DFT results

Formula & System & Functional & Remark & Conduction band minimum below the vacuum level [eV] \\
\hline
ordered InSe₀.₅S₀.₅ & two-dimensional structure & hybrid DFT (HSE06) & doubtful & 4.2 \\